Calculated properties

Au4Si, (110) slab, about 8 Å thick, with copper in place of the outermost gold by DFT-r2SCAN -> calculated smallest direct gap 0.328 eV
(11-20) La2SbSe surface in No. 166, t_film = 4.4 Å by DFT-r2SCAN -> surface energy 0.88 J/m2
ZnO in F-43m by DFT-HSE06 -> calculated widest gap near the Fermi level 2.375 eV, calculated gap between filled and empty levels 2.375 eV; vs experiment: band gap 3.27 eV (zinc blende)
CaNbPd6 in No. 123, neutral missing Ca atom, 32-atom cell, μi = μi(pure element) by DFT-HSE06 (remark: doubtful: it includes the strain energy of another functional's geometry) -> formation energy 3.69 eV
(010) Pd4CuSn surface in No. 12, t_film = 8.6 Å by DFT-r2SCAN -> surface energy 1.52 J/m2
(11-20) ordered LaP0.5As0.5 surface in No. 166, t_film = 8.5 Å by DFT-r2SCAN -> ionization energy 3.53 eV
MgGa3 in I4/mmm, neutral Ga vacancy (site 1 of 2), 36-atom cell, Mg-rich by MACE-MPA-0 (machine-learned potential) -> formation energy 0.22 eV
Ag4Al5 in I4/mmm, (100) surface, 17.1 Å film by EAM (force field) -> surface energy 1.12 J/m2
(100) Ba2Sr2P2O surface in No. 139, t_film = 12.1 Å by DFT-HSE06 -> calculated smallest direct gap 0.382 eV
ordered Hf1.25Zr0.75N2O in No. 44 by MACE-MPA-0+D3(BJ) (machine-learned potential) -> transverse speed of sound in a polycrystal 2.177 km/s, elastic Debye temperature 282.4 K
LiLa2FeO6 in R-3 by HISS (remark: not the ground state) -> calculated widest gap near the Fermi level 2.909 eV, calculated gap between filled and empty levels 2.909 eV, largest spin moment on one atom 2.837 μB
(110) Pd3Ni2 surface in No. 15, t_film = 8.2 Å by MEAM (force field) -> surface energy 1.63 J/m2